Calculated properties

AM05+SOC gives Mg-site Ir (IrMg) in chalcopyrite MgSiP₂ in I4̄2d (sublattice concentration 1/10) a calculated max. energy gap near EF of 0.522 eV and a calculated highest occupied to lowest unoccupied eigenvalue gap of 0.000 eV. Experimentally, undoped MgSiP2 (chalcopyrite, I-42d) has a band gap of 2.03 eV (298 K, pseudodirect, E perpendicular to c, photoconductivity).
HSE06 hybrid DFT gives cubic Cu₄PdO₈ in F4̄3m a net magnetization of 0.5 Bohr magnetons per atom.